orthorhombic Bi2 O6 Te1 [Cmce], under biaxial strain of -3% in the (100) plane by MACE-MPA-0+D3(BJ) (machine-learned potential) → atomic volume 13.3 A^3/atom